α-aluminium oxide, nickel dopant on an aluminum site, charge -1, spin 1, about C3 symmetry, nucleus: O with 4 Al at 1.83 to 2.01 Å, 4.2 Å from the atom with the most spin, mean of 3 alike; hybrid DFT (HSE06); isotropic ¹⁷O hyperfine coupling a: -0.97 MHz; axial ¹⁷O hyperfine coupling b (A∥ = a + 2b): -0.26 MHz; quadrupole coupling eQVzz/h of ¹⁷O: 2.29 MHz; field-gradient asymmetry η: 0.72; net spin on the atom (in its Voronoi cell): 0.002 electrons; net p spin on the atom (in its PAW sphere): 0.001 electrons
m-hafnium dioxide, technetium dopant on a hafnium site, charge 0, spin 3/2, about C1 symmetry, nucleus: O with 1 Tc at 2.02 Å and 2 Hf at 2.10 to 2.16 Å, 2.02 Å from the atom with the most spin; PBEsol on HSE06 geometries; isotropic ¹⁷O hyperfine coupling a: 0.92 MHz; axial ¹⁷O hyperfine coupling b (A∥ = a + 2b): 2.82 MHz; quadrupole coupling eQVzz/h of ¹⁷O: -3.41 MHz; net spin on the atom (in its Voronoi cell): 0.110 electrons